Simulation summary

gaseous GaMe2(OH2), name: aquadimethylgallium by binary-encounter-Bethe (BEB) theory on G0W0 levels//ωB97X-D3(BJ) (remark: not checked against measurements) -> total cross section for ionization by electron impact at 50 eV 12.6 Å², total cross section for ionization by electron impact at 70 eV 13.2 Å², total cross section for ionization by electron impact at 100 eV 12.8 Å², total cross section for ionization by electron impact at 200 eV 10.3 Å², total cross section for ionization by electron impact at 500 eV 6.27 Å², total cross section for ionization by electron impact at 1000 eV 3.91 Å²
magnesium-doped HfO2, monoclinic P21/c polymorph, 6.25% cation-site substitution, 3.12% of O sites vacant as compensation, -2% biaxial strain relative to the polar phase's (001) plane, lowest-energy orientation for this phase, one Hf30Mg2O62 SQS cell by r2SCAN+rVV10 (remark: not checked against measurements) -> shortest axis of the pseudocubic unit cell 4.923 Å, middle pseudocubic lattice parameter 5.100 Å, pseudocubic long-axis length 5.345 Å
otherwise clean Si(001)-2×1, reaction CH3* → CH2* + H* (decomposition of an adsorbed fragment; the group's H moves to a surface Si atom that is bonded to its site, and its C atom bonds to a surface Si atom that is bonded to its site) at neighbouring atoms of two dimers in one row (Si-CH3 and Si-H), 2.36 nm² surface cell by r2SCAN+rVV10 (remark: a state with two lone dangling bonds may have a lower, spin-polarized form) -> zero-point correction to the reaction energy -0.07 eV
otherwise H-covered diamond(001)-2×1, reaction NH2* → NH2(g) (desorption of a radical) at a surface C atom, a neighbouring C bears H, 1.01 nm² cell by r2SCAN+rVV10 -> length of the C-N bond before it breaks 1.45 Å
NH3* dissociation into NH2* + H* on the Ru(10-15) surface at an acac coverage of 1.8 nm⁻², 1.69 nm² cell, acac: acetylacetonate by harmonic transition-state theory on r2SCAN+rVV10//rev-vdW-DF2 (remark: the same calculation in rev-vdW-DF2 missed its lab check on clean surfaces' barriers; any barrier to entering the layer is left out) -> log10 of the unblocked reaction probability per gas-surface encounter at 300 °C (no blocking by the layer) 0.0
polar orthorhombic (Pca21) HfO2 with Si on 6.25% of the cation sites and Ti on 6.25% of the cation sites, stress-free, one quasi-random Hf28Si2Ti2O64 cell, uniform polarization reversal with the polar and spacer layers swapping roles by r2SCAN+rVV10 (remark: the polar phase is strongly distorted) -> mean anion travel with respect to the cation sublattice 0.349 Å, effective charge per anion over the polarisation reversal path -1.91 e
amorphous phase of In-Ga-Zn-O with 2:1:3 cation stoichiometry, O atom (bonded to 1 In, 1 Ga and 1 Zn; 3.94 Å from the defect) at an O vacancy (charge 0; the missing O was bonded to 1 In and 2 Zn; nearest metals Zn at 1.2 Å, In at 1.8 Å, Zn at 2.5 Å, Zn at 3.3 Å and Zn at 3.3 Å) by HSE06 on r2SCAN geometries (remark: such values missed their lab check; a learned potential made the glass) -> ¹⁷O quadrupolar coupling constant C_Q 5.12 MHz
amorphous oxide of Ga and Zn in the atomic ratio 1:5, O atom (bonded to 4 Zn; 3.04 Å from the defect) at interstitial H (charge -1; as a hydroxyl; nearest metals Zn at 2.4 Å, Zn at 2.4 Å, Zn at 2.5 Å, Ga at 2.6 Å and Zn at 2.8 Å) by r²SCAN (remark: not checked against measurements; a learned potential made the glass; metals trap two of the electrons, and in HSE06 such forms are almost never as stable as charge +1; without the cell's charged background, about 0.2 eV higher per unit of positive charge; with the core hole its sign may differ) -> O 1s BE shift (initial state only) vs. mean O BE of the defect-free film -0.03 eV, O 1s binding energy shift in the initial-state approximation, relative to the same atom without the defect -0.01 eV
bromellite (BeO), Ti interstitial, most stable configuration on the diffusion path by r²SCAN (remark: not checked against measurements) -> relaxation volume for q = +2, E_F at the VBM 19.5 Å3, V_rel (q = +2, E_F = CBM) 35.3 Å3
clean α-quartz SiO2(0001), reconstructed with Si–O–Si bridges, C atom (in C9H24HfN3; bonded to 2 H, N and C; one of 3 alike) of the adsorbed product of the step Hf(NEtMe)4 → Hf(NEtMe)3* + NEtMe*, coverage 0.70 × 10¹⁴ cm⁻² by HSE06 ΔSCF on r2SCAN+rVV10 geometries (remark: its lab check passed, but had no case like this; the product may have lower forms) -> E_B(C 1s) (adsorbate-free surface E_vac = 0, calibrated to one experimental line) 291.00 eV
2H-MoS2 (No. 194), complex of a C-for-S substitution and a P-for-S substitution, 2H polytype, at the measured lattice, charge -1, C3v symmetry, local vibrational mode: the highest of 2, 2-fold degenerate by r²SCAN -> KE(defect C)/KE(mode) 0.92, maximum kinetic energy distribution (KED) fraction among the 3 molybdenum atoms 2.01 Å from the defect's carbon 0.03, mode KE fraction on one Mo at 2.01 Å from defect C (2nd highest of 3 values) 0.03, 3rd highest kinetic energy distribution (KED) fraction among the 3 molybdenum atoms 2.01 Å from the defect's carbon 0.03
Al3O3N with an amorphous structure, reaction Al-N + NH3 → Al-NH2 + H-N of one molecule with one Al-N bond, for a representative 1.92 Å bond between the Al under attack (bound to 2 O, 2 N) and the leaving-group N (bound to 4 Al, at 100°, 101° and 113° to the bond) by r2SCAN on r2SCAN+rVV10 geometries (remark: barely checked against measurements; a learned potential made the glass; other bonds change too; probably about 0.2 eV too low, to judge by coupled cluster on molecules; the search is unsure in glasses with a metal; includes the molecule's move from another atom, where it may react more easily) -> activation energy relative to the molecule's lowest-energy state next to the bond 1.94 eV
GeSe with an amorphous structure, one H2 molecule, lowest-energy solute site in one amorphous cell, centred 3.42 Å from the nearest atom of the solute-free host, minimum solute–host separation r(H–Se) = 3.21 Å by r2SCAN+rVV10 (remark: not checked against measurements; a learned potential made the glass) -> E(host + dissolved gas) − E(host) − E(free gas) -0.13 eV, vibrational zero-point contribution to the solution energy E_sol 0.05 eV
Zr(OH)3–OZr(OH)3 + H3O⁺(aq) (Zr–O acid hydrolysis, ZrO2 cluster model), no additional explicit H2O molecules, 1 mol/L etchant, hydrolytic route by ωB97M-V/C-PCM//B3LYP-D4 (remark: this method missed its lab check; the change with temperature is unreliable; the metal has fewer neighbors than in many solids, so may react far more easily than its film; the metal may hold too few waters; with so few waters the barrier may be far off; ωB97M-V's barriers on metals are below measured ones; forms with a further bridge, which can be much lower, were left out) -> common logarithm of the transition-state theory (TST) rate per bond per second in 1 molar etchant at 80 °C -1.8, common logarithm of the transition-state theory (TST) rate per bond per second in 1 molar etchant at 160 °C 0.8
S in place of one Al atom 2.9 Å below the Al-terminated NiAl(100) surface by rev-vdW-DF2 (remark: this method missed its lab check on pure metals; the clean slab may be magnetic; run without spin, though it may be magnetic) -> incorporation energy of S in place of Al (vs. gaseous H2S less H2 for S, crystalline Al for the removed atom) 1.74 eV
GaAs, complex of a Se-for-As substitution and the Ga vacancy, charge 0, spin 1, about Cs symmetry, nucleus: As with 4 Ga at 2.45 to 2.47 Å, 4.08 Å from the atom with the most spin, mean of 2 alike by DD-PBE0 on HSE06 geometries (remark: the ground state is unsure; the isotropic part lacks core polarization) -> ⁷⁵As isotropic hyperfine coupling constant a_iso 6.13 MHz, ⁷⁵As dipolar hyperfine coupling A_dip (A∥ = A_iso + 2A_dip) 9.11 MHz
GaN, complex of a Be-for-Ga substitution and a Fe-for-Ga substitution, charge -1, spin 5/2, about C1 symmetry, nucleus: Ga with 4 N at 1.93 to 1.97 Å, 3.12 Å from the atom with the most spin, mean of 2 alike by PBEsol on HSE06 geometries -> ⁶⁹Ga quadrupolar coupling constant C_Q -7.12 MHz, net spin within the atom's Voronoi cell 0.017 electrons
SiH3SiH2SiH2 adsorbed on Si-terminated TaSi2(10-12) precovered with 11.8 Si per nm², 1.53 nm² cell by rev-vdW-DF2 -> shortest Si-Si bond length at the adsorbate/surface interface 2.35 Å, longest Si–H bond in the adsorbed species 1.50 Å, longest Si-Si bond length in the adsorbate 2.36 Å
Al(CH3)ClI* on Al/Cu-terminated η2-CuAl(001), Miller indices in the b < c < a setting by r2SCAN+rVV10//rev-vdW-DF2 (remark: the same calculation in rev-vdW-DF2 missed its lab check) -> adsorption energy (negative values indicate binding) -2.31 eV, formation energy with Al(s), CH4(g), HCl(g), HI(g) and H2(g) as reference species -3.73 eV
amorphous oxide of Ga and Zn in the atomic ratio 2:1, O atom (neighbours Ga at 1.82 Å (which has 4 O), Ga at 1.89 Å (5 O), Ga at 2.00 Å (5 O)), defect-free, melt-quenched sample 4, broadened by 1 eV, energy scale aligned to the experimental peak of ZnO by LAK with a full core hole on r2SCAN geometries (remark: such values missed their lab check; a learned potential made the glass) -> O K-edge absorption onset at a cross section of 0.25 Mb 532.82 eV, centroid energy of the O K-edge absorption spectrum between 528 and 548 eV 539.00 eV, energy of the 1st of 3 peaks in the oxygen K-edge X-ray absorption spectrum 535.2 eV, energy of the 2nd of 3 peaks in the O K-edge XANES 540.0 eV, O K-edge XANES peak position (peak 3 of 3) 544.8 eV
the aqueous cleavage of the Si-O bond of SiF-O at a corner of the prism Si6O9, on the edge between its two triangles, whose other corners bear H (a cluster model of SiO2) by water (helped by H3PO4), 3 further explicit waters, etchant at 1 mol/L, associative path by PBE0-D3(BJ)/SMD//B3LYP-D4 (remark: this method missed its lab check) -> G(product complex) − G(separated reactants) at 25 °C 9.7 kJ/mol
Al(C2H5)3 + NH2 → Al(C2H4)(C2H5)2 + NH3 (abstraction, gas phase) by transition-state theory with Eckart tunneling on ωB97M-V//ωB97X-D3(BJ) (remark: in ωB97M-V at 300 °C it's limited by collisions, so only an upper bound; overstated, as the saddle lies below the reactants) -> log10 of the fraction of collisions leading to reaction at 100 °C (high-pressure limit) 0.0, log10 of the fraction of collisions leading to reaction at 200 °C (high-pressure limit) 0.0, log10 of the fraction of collisions leading to reaction at 300 °C (high-pressure limit) 0.0, log10 of the fraction of collisions leading to reaction at 400 °C (high-pressure limit) 0.0
a single Au adatom on Cu(100) under 3% of biaxial tension by RPBE (remark: the same calculation in r2SCAN+rVV10 missed its lab check on metal adatoms) -> energy of adsorption from the free atom (negative for stable adsorption) -2.725 eV
one Cd atom on free-standing monolayer 1H-MoSe2 with a vacancy of one Mo and all its six Se neighbours by r2SCAN+rVV10 (remark: not checked against measurements; the empty opening is metastable; the atom falls into the opening, which then holds it; leaving the opening costs more) -> trans-sheet penetration energy barrier measured from the as-landed position 0.00 eV
aqueous [Mn(SO4)(H2O)5]⁺, octahedral, quintet, ligand bound by 1 sulfuryl O; ligand, in any protonation state: sulfate by B3LYP-D4/C-PCM with 12 explicit outer waters -> mean d(Mn–Osulfuryl) 1.894 Å, mean manganese–oxygen distance for inner-sphere water ligands 2.071 Å, number of H-bonds donated by the solute to the outer waters 7, count of accepted hydrogen bonds from outer-sphere water 4
the reaction MoF* → Mo* + F* on Si-terminated Mo3Si(110) precovered with 5.9 F per nm², 1.35 nm² cell by harmonic transition-state theory on optB88-vdW//rev-vdW-DF2 (remark: the same calculation in rev-vdW-DF2 missed its lab check on clean surfaces' barriers; the layer rearranges into a higher form than its reference, and a lower one may exist; the barrier may be too high, as the path starts above the reactants' lowest state; may be too fast, as any rise to the separated fragments isn't counted) -> log₁₀ of the forward rate constant k_f (s⁻¹) at 200 °C 0.9, log₁₀ of the forward rate constant k_f (s⁻¹) at 300 °C 2.8, log₁₀ of the forward rate constant k_f (s⁻¹) at 400 °C 4.2
amorphous phase of In-Ga-Zn-O with 3:2:1 cation stoichiometry, Ga atom (bonded to 5 O; 3.76 Å from the defect) at interstitial H (charge -1; as a hydroxyl; nearest metals Zn at 2.4 Å, Zn at 2.6 Å, Ga at 2.7 Å, In at 2.7 Å and In at 3.0 Å) by HSE06 on r2SCAN geometries (remark: such values missed their lab check; a learned potential made the glass; metals trap two of the electrons, and in HSE06 such forms are almost never as stable as charge +1; includes a lasting rearrangement of the glass) -> gallium-71 quadrupolar coupling C_Q 10.1 MHz
clean buckled-dimer Ge(100)-p(2×2), reaction N2H4 → NHNH2* + H* (dissociative adsorption), surface cell area 1.28 nm² by r2SCAN+rVV10 (remark: this method missed its lab check on barriers) -> activation barrier from the adsorbed state 1.22 eV, transition state energy with respect to the isolated reactants -0.22 eV, reverse reaction barrier 0.82 eV
amorphous oxide of In and Zn in the atomic ratio 1:5, O atom (bonded to 1 In and 3 Zn; 3.07 Å from the defect) at an O vacancy (charge +2; the missing O was bonded to 1 In and 2 Zn; nearest metals In at 2.1 Å, Zn at 2.3 Å, Zn at 2.4 Å, Zn at 3.1 Å and Zn at 3.1 Å) by r²SCAN (remark: not checked against measurements; a learned potential made the glass; without the cell's charged background, about 0.2 eV higher per unit of positive charge; with the core hole its sign may differ) -> O 1s BE shift (initial state only) vs. mean O BE of the defect-free film 0.04 eV, O 1s binding energy shift in the initial-state approximation, relative to the same atom without the defect -0.19 eV
SiC (P63mc), interstitial He at the C core of the basal 30° Shockley partial, 4H polytype, Burgers vector 1/3⟨1-100⟩, line along ⟨11-20⟩, glide plane (0001), core structure: glide set, with its core atoms paired along the line, one defect per 12.3 Å of line by dielectric-dependent r2SCAN hybrid on r2SCAN geometries (remark: the same calculation in r2SCAN missed its lab check in Si) -> defect–dislocation binding energy for q = 0, positive for attraction 1.29 eV
reaction Co(EtCp)2* → Co(cyclo[C(CHCH3)CHCHCHCH])(EtCp)* + H* on Si-terminated CoSi2(111) precovered with 2.0 (EtCp) per nm², 1.49 nm² surface supercell by optB88-vdW//rev-vdW-DF2 (remark: the same calculation in rev-vdW-DF2 missed its lab check on clean surfaces' barriers; the layer rearranges into a higher form than its reference, and a lower one may exist; the search may have missed a lower arrangement of the layer) -> energy barrier for the surface reaction from the adsorbed initial state 1.72 eV, transition-state energy relative to the gas-phase reactant 0.46 eV, transition-state energy relative to that on the clean surface, both referenced to the gas phase 1.03 eV
reaction Al(CH3CH(CH2)CH3)(dmap)* → Al(CH3CH(CH2)CH3)* + dmap* on Al/Cu-terminated θ-CuAl2(101), dmap: 1-dimethylamino-2-propoxide by rev-vdW-DF2 -> Al-N bond length in the transition state (breaking bond) 3.15 Å, magnitude of the imaginary frequency at the transition state in the rigid-slab approximation 64 cm⁻¹, net Bader charge of the adsorbate at the transition state -0.32 e, zero-point energy correction to the forward activation energy -0.07 eV